Simulation summary

With HSE06+BSE, we obtain for Ba$_2$Sc$_2$O$_5$ (C2/m) a binding energy of the lowest direct exciton of 0.809 eV, an energy of the lowest bright exciton of 4.799 eV and a refractive index at 589 nm with excitons of 2.022.
With HSE06+BSE, we obtain for carbon disulfide (Pbcn) (at p = 1.5 GPa) a binding energy of the lowest direct exciton of 1.750 eV.
Calculations on LiAg2MoO3F3 (R3) (on the lattice of Na2LiMoO3F3) with HSE06+BSE yield a binding energy of the lowest direct exciton of 1.018 eV, an energy of the lowest bright exciton of 2.658 eV and a refractive index at 589 nm with excitons of 2.212.
Calculations on strontium yttrium tantalate (P2$_1$/c) (at p = 12 GPa) with HSE06+BSE yield a binding energy of the lowest direct exciton of 0.707 eV, an energy of the lowest bright exciton of 5.117 eV and a refractive index at 589 nm with excitons of 2.115.